Computed values

orthorhombic GaTeI(010) slab (space group #58) | r2SCAN+rVV10 | IE (semilocal DFT) 6.00 eV | semilocal EA 4.13 eV